First-principles data

Task: estimate the HSE06 result for the oxygen-vacancy–hydrogen complex near the interface of m-HfO2(001) grown on a-SiO2 (interface 1, 2.5 Å deep in the monoclinic HfO2) (remark: one site in one model; includes a wider rearrangement of the stack; not checked against measurements).
Answer: binding energy (positive if bound) relative to interstitial H 4.7 Å into the monoclinic HfO2 (Fermi level at the CBM of monoclinic HfO2) 0.36 eV